First-principles data

r2SCAN+rVV10 gives an isolated slab with 3 metal-atom layers built from bulk antipolar Pbca ZrO2 in the (011) orientation (indexed on a 10.1 × 5.3 × 5.1 Å cell, bare) (remark: not checked against measurements; the film left that phase as it relaxed, and what it became depends on the search) a half the slab's total excess 2D stress along the 7.32 Å lattice vector (tensile positive) of 2.97 N/m, a surface excess stress per side of the slab, at right angles to the 7.32 Å cell axis (negative if compressive) of 1.66 N/m and a magnitude of the excess shear stress per face along the 7.32 Å cell edge of 0.02 N/m.